Simulation summary

crystal & symmetry & case & functional & remark & result \\
\hline
Fe3Si4 & C2/m & (001) surface, 4.4 Å film & PBEsol+DMFT & - & maximum PM-phase persistent d-shell moment 0.888 μB; max. d-shell μ$_{inst}$ 1.858 μB; QP mass enhancement 2.411 \\
monoclinic NiAg$_{5}$Cu$_{6}$Sn$_{4}$ & Pm & neutral Sn vacancy defect (next to 8 Ag and 4 Cu), 32-atom simulation cell, with respect to the elemental phases & DFT (r2SCAN) & doubtful: it includes the strain energy of another functional's geometry & E$_{form}$ 0.5 eV \\
tetragonal ScHfP$_{2}$ & I4$_{1}$/amd & (110) slab, 5.5 Å thick layer & hybrid DFT (HSE06) & - & density of states within about 0.2 eV of the Fermi energy 0.311 states/eV per atom \\
orthorhombic La$_{2}$TiIr$_{3}$Si$_{4}$ & C222 & Zn substituting for Si (site 2 of 3), site fraction 1/12 & hybrid DFT (HSE06) & - & density of states within about 0.4 eV of the Fermi energy 0.517 states/eV per atom \\
hexagonal Pt$_{3}$B & P6$_{3}$22 & Se substituting for B, site fraction 1/6 & DFT (r2SCAN) & doubtful & substitution energy E$_{sub}$ 1.9 eV \\
monoclinic Ga$_{6}$AlP$_{2}$As$_{5}$ & Cm & Sb substituting for P (next to 1 Al and 3 Ga), site fraction 1/6 & DFT (r2SCAN) & - & substitution energy E$_{sub}$ 0.9 eV \\
Pd5Se & C2/m & (100) surface, 15.4 Å film & OFR2 & - & work function 5.0 eV \\
TlHBr2 & I4/mcm & (100) surface, 7.3 Å film & DFT (PBEsol) & - & ionization potential 6.1 eV \\
monoclinic VPt$_{2}$S$_{4}$Te$_{2}$ & C2/m & - & DFT (LDA) & - & calculated band-gap energy 0.0 eV \\
tetragonal LaAg$_{2}$Sn$_{2}$ & P4/nmm & - & BEEF-vdW & - & formation energy -0.4 eV per atom \\
tetragonal TaTi$_{2}$O$_{6}$ & P4$_{2}$/mnm & (001) slab, 8.9 Å thick layer & SevenNet-l3i5 (machine-learned potential) & - & specific surface energy 1.1 J/m^2 \\
Ba2Ca3Ag2 & C2/m & (110) surface, 4.2 Å film & MS0 & - & density of states within about 0.2 eV of the Fermi energy 0.959 states/eV per atom \\
GdLa$_{2}$O$_{3}$ & - & (10$\bar{1}$0)-oriented slab, with a thickness of about 9 Å, orientation given in the ordered crystal's own axes & HSEsol & - & largest atomic spin magnetic moment 6.987 μB \\
β-ZrSi & Cmcm & (100) slab, 5.6 Å thick layer & DFT (r2SCAN) & - & mean distance to the closest neighbouring atom 2.559 Å; film thickness (nucleus to nucleus) 3.977 Å; smallest interatomic separation 2.424 Å \\
tetragonal ScPdNi$_{2}$ & P4/mmm & neutral Pd vacancy defect, 32-site supercell & AM05 & doubtful & net μ$_{spin}$ per cell 2.105 μB \\
trigonal Sr$_{2}$TeI$_{2}$ & P$\bar{3}$m1 & Sb substituting for Te, site fraction 1/7 & r2SCAN+D3(BJ) & - & net μ$_{spin}$ per cell 1 μB \\
orthorhombic InGaO$_{3}$ & Cmc2$_{1}$ & - & DD-r2SCANH & - & median optical transition energy 11.73 eV \\
monoclinic Co$_{3}$NiP$_{4}$ & Pm & - & DFT (PBEsol) & - & density of states within about 0.4 eV of the Fermi energy 0.538 states/eV per atom \\
cubic Ni$_{8}$N & Fm$\bar{3}$m & (111) slab, 4.1 Å thick layer & r2SCAN+rVV10 & doubtful & spin polarization ratio near the Fermi energy -31.58 %; largest atomic spin magnetic moment 1.010 μB \\
tetragonal MoRh$_{2}$Co & I4/mmm & (100) slab, 3.8 Å thick layer & DFT (r2SCAN) & - & mean distance to the closest neighbouring atom 2.536 Å; film thickness (nucleus to nucleus) 1.859 Å; smallest interatomic separation 2.514 Å \\
MgLa2Cu3Zn4 & P-4m2 & neutral Cu-on-Zn antisite (site 1 of 3), 40-atom cell, from the pure elements & DFT (r2SCAN) & - & E$_{form}$ 0.4 eV \\
cubic MgZrPtAg & F$\bar{4}$3m & (110) slab, 9.3 Å thick layer & DFT (r2SCAN) & - & density of states within about 0.2 eV of the Fermi energy 0.610 states/eV per atom \\
CdPb5S6 & C2/m & - & PET-OMat-S (machine-learned potential) & - & Voigt–Reuss–Hill shear modulus 21.73 GPa; Hill Young's modulus E$_{H}$ 57.48 GPa; frequency of the highest optical mode at Γ in the computed cell 236.4 cm⁻¹; mixing energy relative to PbS and CdS in the Fm$\bar{3}$m structure 14.57 meV/atom; Poisson's ratio from the Hill-averaged bulk and shear moduli 0.323; polycrystalline longitudinal elastic wave velocity v$_{l}$ 3.416 km s⁻¹ \\
tetragonal ordered LaPd$_{2}$As$_{1.5}$P$_{0.5}$ & P$\bar{4}$m2 & Au substituting for Pd (site 1 of 3), site fraction 1/16 & DFT (PBEsol) & - & substitution energy E$_{sub}$ 0.8 eV \\